- TaNbCN (#156), on the lattice of TaMoCN: DFT-r2SCAN mean nearest-neighbour (NN) spacing 2.208 Å, ⟨d⟩ from the Nb site to its 6 NNs 2.224 Å
- Nb3AsP2 (#8), +2.25% biaxial strain in the (001) plane, other dimensions held: DFT-PBE mean nearest-neighbour (NN) spacing 2.583 Å, shortest center-to-vertex distance in the P coordination polyhedron 2.544 Å, d_max from P to its first coordination shell 2.617 Å
- Ti2CdSi (#47), +5.4% shear strain between [010] and [100]: DFT-PBEsol mean nearest-neighbour (NN) spacing 2.694 Å, shortest center-to-vertex distance in the Cd coordination polyhedron 2.824 Å, d_max from Cd to its first coordination shell 2.929 Å
- VFeI6, 2D form: DFT-PBEsol (remark: doubtful) mean nearest-neighbour (NN) spacing 2.703 Å, thickness t measured between outermost atomic centres 3.130 Å, lattice parameter along the a axis 6.851 Å, ⟨d⟩ from the I site to its 2 NNs 2.715 Å